DFT-LDA gives neutral H in an interstitial position (H_i) in elemental bismuth-I (32-atom cell) a density of states within about 0.4 eV of the Fermi energy of 0.258 states/eV per atom.
DFT (PBEsol) gives CsTe2O6 [R-3m, rhombohedral] a density of states within about 0.4 eV of the Fermi energy of 0.029 states/eV per atom.
DFT (PBEsol) gives neutral antisite Ru on the Ta sublattice (Ru_Ta) in Ti2TaNbRu4 [R-3m, rhombohedral] (32-atom cell) a density of states within about 0.4 eV of the Fermi energy of 0.797 states/eV per atom.
DFT (PBEsol) predicts that Sb-site Te (Te_Sb) in Ga4Sb3P [P-43m, cubic] (8.33% Te) (remark: doubtful) has a density of states within about 0.4 eV of the Fermi energy of 0.129 states/eV per atom.
DFT (PBEsol) predicts that TiWSi4 [F222] has a density of states within about 0.4 eV of the Fermi energy of 0.337 states/eV per atom.
DFT (PBEsol) predicts that W-site Nb (Nb_W) in a sheet of tungsten telluride (8.33% Nb) has a density of states within about 0.4 eV of the Fermi energy of 0.240 states/eV per atom.
DFT-LDA predicts that the (10-10) surface of WN [P63mc] (10.1 Å film) has a density of states within about 0.4 eV of the Fermi energy of 0.625 states/eV per atom.
TPSS predicts that Rh-site Pd (Pd_Rh) in RhCoAl2 [P4/mmm, tetragonal] (25% Pd) has a density of states within about 0.4 eV of the Fermi energy of 0.341 states/eV per atom, a degree of spin polarisation around EF of 32.98 %, a M_tot per cell of 1.875 μ_B and a highest spin moment of any atom of 0.548 μ_B.